Nb₇W (I4/mmm); HSEsol; theoretical band gap: 0.00 eV
Cu2MnSiS3Se (Cm), on the lattice of Cu2CdSiS3Se; PBEsol+SOC; magnetic moment: 0.62 μB per atom
SeS (P1), at 1.5 GPa; MGGAC; electron effective mass: 0.83 electron masses
HfTi₂Zn₂Al₂ (P2/m); r2SCAN+SOC; density of states within about 0.4 eV of the Fermi level: 0.673 states/eV per atom
PbMg₂Se₂Te (P3m1); PET-OMAD-S (machine-learned potential); bulk modulus: 53 GPa
K2CdCl2Br2 (I4/mmm); vdW-DF-cx; theoretical smallest direct gap: 2.913 eV
SiGe (P3̄m1); M06-SX; theoretical band gap: 0.98 eV; vs measured: Si0.5Ge0.5 (alloy, amorphous): optical gap = 1.45 eV (film, hydrogenated a-Si,Ge:H, about 50 at.% Ge, glow discharge, Tauc plot)
PbCd₆S₇ (R3m); r2SCAN (remark: doubtful); hole mass (harmonic mean over directions): 0.566 m_e
CoPtNiSi₃ (Pmm2), under uniaxial strain of -2.4% in the [100] direction; r2SCAN; longest distance from Si to its first shell of neighbours: 3.136 Å; mean transverse strain: 1.186 %
MnAu2Ga (Fm-3m); r2SCAN; formation energy: -0.24 eV per atom
Fr₃KBrCl₃ (Amm2); mBEEF; volume: 44.2 Å³ per atom
IrCo4Ag (P3m1); PBEsol; lowest optical phonon at the zone centre (negative if imaginary): 48.38 cm⁻¹